Computed values

Ta3Co3Cu4 (space group P3m1, #156) by LDA => net spin moment 0.44 μ_B/atom
ordered K0.25Cs0.75I (space group Cmmm, #65) by r²SCAN => mean atomic volume 55.6 Å³ per atom
Mn2Fe3Pt2Pd (space group Pmm2, #25) by HISS (remark: not the ground state) => net spin moment 2.45 μ_B/atom
MgHfTiO5 (space group Cmc21, #36), +0.8% equibiaxial strain in (001) by PBEsol => mean atomic volume 12.3 Å³ per atom